Simulation summary

- ZrCu3 in P63/mmc, (10-10) surface, 9.7 Å film: DFT-HSE06 (remark: doubtful: it includes the strain energy of another functional's geometry) surface energy γ 1.45 J/m²
- Sn3Se3S in P2_1/m, No. 11, 2D sheet, 1 layer: DFT-HSE06 calculated band gap Eg 0.79 eV
- Be2ZnCdSTe3 in C2: MACE-MPA-0 (machine-learned potential) G_VRH 22.62 GPa, VRH-averaged elastic modulus E 59.51 GPa, highest zone-center phonon frequency of the computed cell 511.4 cm⁻¹, excess enthalpy over a mechanical mixture of Pmm2 Be2Cd2STe3 and Pmm2 Be2Zn2STe3 4.820 meV/atom, Hill-averaged Poisson ratio 0.315, longitudinal wave speed cL in a polycrystal 4.090 km/s
- BeZn3Se4 in R3m, No. 160: PET-OMat-S (machine-learned potential) formation energy from the elements -0.70 eV per atom
- HfSeH2 in R-3m, No. 166: r2SCAN+rVV10 hole effective mass (harmonic mean over directions) 0.554 m₀
- Cd2SPo in I-42d, (110) surface, 8.9 Å film: revTPSS VBM depth below vacuum 5.32 eV
- BiAsSe in Pnma, No. 62, (110) slab, 5.2 Å film: DFT-HSE06 (remark: doubtful: it includes the strain energy of another functional's geometry) surface energy γ 0.22 J/m²
- Sc2InN3 in Pmmn, (010) surface, 9.1 Å film: PET-OMAD-S (machine-learned potential) surface energy γ 1.09 J/m²
- GeSi8C in Cm, No. 8, tin substitutional on silicon (site 5 of 8), 3.12% Sn: HISS+SOC (remark: doubtful: the cell isn't fully relaxed) calculated widest gap in the density of states around EF 0.615 eV, calculated E_LUMO − E_HOMO 0.615 eV
- Co2Pt3NiCuAu in P-1, No. 2: DFT-r2SCAN N(E) within ~0.4 eV of EF 0.713 states/eV per atom, spin polarization ratio near the Fermi energy -53.73 %, maximum spin magnetic moment on a single atom 2.140 μ_B
- RbCrI3 in C2/m, No. 12, (100) slab, 6.8 Å film: DFT-PBEsol magnetization M 0.80 μB/atom
- TiRu4Si3 in Pmmm, No. 47: mBEEF mean atomic volume 12.6 Å^3/atom
- bromide of Millon's base (Hg2NBr): HISS calculated widest gap in the density of states around EF 2.859 eV, calculated E_LUMO − E_HOMO 2.859 eV
- Hf3N in P6322, Sn substituting for Hf, 1 in 18: HISS N(E) within ~0.4 eV of EF 0.284 states/eV per atom
- YCd2SbO6 in R3, No. 146, molybdenum substitutional on antimony, 1 in 4: r2SCAN+D3(BJ)-ATM ΔE_sub -0.57 eV
- Zr2S3OI4 in P1, No. 1: rev-vdW-DF2 formation energy from the elements -1.35 eV per atom
- TiCu3O4 in Cm: DFT-PBEsol mean atomic volume 12.3 Å^3/atom
- Ti2CSb in R-3m, No. 166, (11-20) slab, 4.8 Å film: DFT-HSE06 (remark: doubtful: it includes the strain energy of another functional's geometry) surface energy γ 1.89 J/m²
- TiVO3 in R32, No. 155, neutral vacant vanadium site, 40-atom cell, from the pure elements: DFT-r2SCAN (remark: not the ground state) formation energy 1.87 eV
- Hf2Si, slab model of the (10-10) surface, about 12 Å thick, with Ta for the outermost Hf: rev-vdW-DF2 vacuum work function 4.35 eV
- AgCuIn2Bi2 in F222, No. 22, (110) slab, 7.2 Å film: BEEF-vdW (remark: doubtful) N(E) within ~0.2 eV of EF 0.479 states/eV per atom
- CaLa4Ag5 in P4/mmm, No. 123, (110) slab, 7.8 Å film: DFT-PBEsol vacuum work function 2.99 eV
- Tl2HgSe2 in Pbam: EV93 calculated band gap Eg 1.07 eV
- Hf2Se in P6_3/mmc, No. 194: optB86b-vdW N(E) within ~0.2 eV of EF 0.395 states/eV per atom
- In3AlP2As2 in P3m1, No. 156, selenium substitutional on arsenic (next to 4 In), 1 in 8: DFT-r2SCAN calculated widest gap in the density of states around EF 0.803 eV, calculated E_LUMO − E_HOMO 0.000 eV
- Sc2AuGa3 in P3m1, No. 156, (11-20) slab, 10.8 Å film: DFT-r2SCAN vacuum work function 4.32 eV
- BaO6Br2 in C2/c, No. 15, neutral vacant barium site, 36-atom cell, from the pure elements: optB88-vdW (remark: doubtful: it includes the strain energy of another functional's geometry) formation energy 12.12 eV
- GdPt2Ge2 in P4/nmm, No. 129, neutral vacant platinum site (4-fold site), 30-atom cell: DFT-PBEsol N(E) within ~0.4 eV of EF 0.762 states/eV per atom, spin polarization ratio near the Fermi energy -36.40 %, M_tot per cell 42.27 μ_B, maximum spin magnetic moment on a single atom 6.983 μ_B
- BeZnCuGaSe4 in I-4, No. 82: DFT (LDA) calculated band gap Eg 1.02 eV
- WC-type TaN, hydrogen substitutional on nitrogen, 5.56% H: MS1 N(E) within ~0.4 eV of EF 0.213 states/eV per atom
- Fe5C2 in C2/c, (001) surface, 12.2 Å film: DFT-PBEsol mean nearest-neighbor separation 1.938 Å, film thickness measured between the outermost atomic centers 11.16 Å, smallest interatomic separation 1.884 Å
- rock-salt SnSe, rhenium substitutional on tin, 1 in 16: DFT-PBEsol (remark: doubtful: the moment doesn't fit the electron count, so bands are partly filled on this k-mesh) M_tot per cell 1.445 μ_B, maximum spin magnetic moment on a single atom 0.955 μ_B